Computed values

| compound | space group | case | method | remark | result | expt. |
|---|---|---|---|---|---|---|
| HfCo2NiSi5 | P3m1 | - | r²SCAN+rVV10 | - | density of states within about 0.4 eV of the Fermi level 0.349 states/eV per atom | - |
| ordered CoGe0.2Si0.8 | P4/m | - | PET-OMat-S (machine-learned potential) | - | energy of formation -0.33 eV per atom | - |
| Zr2Co12P7 | P-6 | Sc atom occupying a Zr lattice site (18-fold site), 1-in-4 replacement | DFT (PBEsol) | - | substitution energy -0.15 eV | - |
| AgCu7 | Cmmm | In atom occupying an Ag lattice site, 1-in-4 replacement | DFT (PBEsol) | - | density of states within about 0.4 eV of the Fermi level 0.301 states/eV per atom | - |
| Ag2CuVTe4 | P-42m | - | r2SCAN meta-GGA | - | lattice constant a 6.365 Å; lattice constant c 5.977 Å | - |
| Ga5AlN5P | Cm | - | r2SCAN meta-GGA | - | lattice constant a 12.14 Å; lattice constant b 3.277 Å; lattice constant c 7.803 Å; β of the conventional cell 105.5 ° | - |
| CsBeBr3 | Cmc2_1 | (010) surface, 7.1 Å thick film | HSE06 hybrid DFT | - | surface energy 0.07 J/m² | - |
| SrCaGe | F-43m | (110) surface, 10.4 Å thick film | DFT (PBEsol) | - | surface energy 0.65 J/m² | - |
| aluminium | I4/mmm | (110) surface, 4.0 Å thick film | AM05 | - | theoretical band gap 0.00 eV | bulk Al (phase not stated): band gap = 0 eV (a metal, no gap) |
| Cd2SnO4 | Pbam | Se substituting for Cd, 1 in 8 | PET-OMat-S (machine-learned potential) | - | substitution energy 3.12 eV | - |
| ordered ZrSnS3.5Se0.5 | Pm | neutral missing S atom (site 5 of 5), 24-atom host supercell, chemical potentials taken from the elemental phases | r²SCAN+rVV10 | doubtful: it includes the strain energy of another functional's geometry | defect formation energy 1.72 eV | - |
| ordered Sn0.2Si0.8C | Cm | Ge atom occupying a Si lattice site (site 1 of 4), 1-in-12 replacement | r2SCAN meta-GGA | - | substitution energy 1.34 eV | - |
| rock-salt uranium monoarsenide | - | Si atom occupying an As lattice site, 1-in-16 replacement | DFT-LDA | - | density of states within about 0.4 eV of the Fermi level 3.034 states/eV per atom; spin polarisation near the Fermi level 68.94 %; net spin moment of the cell 32.68 μB; largest spin moment on one atom 1.758 μB | - |
| CsRbScAgF6 | R3 | - | r2SCAN meta-GGA | - | energy of formation -3.21 eV per atom | - |
| CdHg3Te4 | P-4m2 | Ga substituting for Hg (site 2 of 2), 1 in 12 | SOGGA11 | - | theoretical widest gap near the Fermi level 0.320 eV; theoretical gap between filled and empty levels 0.000 eV | - |
| Au2AgAl | P4/mmm | (110) surface, 8.7 Å thick film | SOGGA | - | work function 4.65 eV | - |
| RbAgS3 | C2/c | (001) surface, 3.5 Å film | DFT (PBEsol) | - | ionization potential 4.95 eV | - |
| InGa2V3C3Ge3 | - | 2D sheet | MS2 | doubtful | work function 4.10 eV | - |
| Zr2V3Cr | R-3m | Ta substituting for Zr, 1 in 8 | r²SCAN+SOC | - | density of states within about 0.4 eV of the Fermi level 1.256 states/eV per atom | - |
| hexagonal zinc metatitanate | - | As atom occupying a Zn lattice site, 1-in-8 replacement | MACE-MPA-0+D3(BJ) (machine-learned potential) | - | substitution energy 1.83 eV | - |
| NbMo | Pm-3m | Hf substituting for Nb, 12.5% Hf | r2SCAN meta-GGA | - | density of states within about 0.4 eV of the Fermi level 0.796 states/eV per atom | - |
| HfTe2 | P63mc | Ta substituting for Hf, 1 in 8 | DFT-LDA | doubtful: it includes the strain energy of another functional's geometry | substitution energy 1.46 eV | - |
| U2RuC2 | I4/mmm | (001) surface, 12.3 Å thick film | DFT (PBEsol) | - | surface energy 2.22 J/m² | - |
| C11b Ti2Pd | - | (101) surface, 11.8 Å thick film | r²SCAN+SOC | - | density of states within about 0.2 eV of the Fermi level 0.927 states/eV per atom | - |